Calculated properties

crystal; space group; theory; volume per atom [Å3/atom]
AlPN₂; #187; PBEsol+D3(BJ); 12